crystal; system; functional; remark; result
Sc in place of one Ni atom 1.7 Å below the Ni/Si-terminated NiSi(111) surface; axes b < a < c, Sc relaxes off the site; RPBE on rescaled rev-vdW-DF2 geometries; "the same calculation in rev-vdW-DF2 missed its lab check on pure metals; a host atom moved far off its site; metastable, as a structure with a displaced host atom lies lower; reference state: metastable, as a structure with a displaced host atom lies lower"; segregation energy (from the like site 4.0 Å deep, negative if this site is favored) -1.30 eV
ZrSi2(021) slab with one As atom substituted at the Zr site 1.1 Å below its Si-terminated surface; lattice parameters c < a < b, As relaxed off-site; RPBE on rescaled rev-vdW-DF2 geometries; "the same calculation in rev-vdW-DF2 missed its lab check on pure metals; metastable, as a structure with a displaced host atom lies lower; reference state: metastable, as a structure with a displaced host atom lies lower"; segregation energy (from the like site 4.6 Å deep, negative if this site is favored) -0.86 eV